- single Co adatom on a coherently strained Ru bilayer on a substrate of Cu(111): PBEsol (remark: not checked against measurements; the adatom is partly embedded, or the surface buckles under it; probably depends on the cell's size; the added element's arrangement is assumed) adatom migration barrier for hopping in the most favourable direction 0.850 eV, exchange diffusion barrier with a surface atom 1.391 eV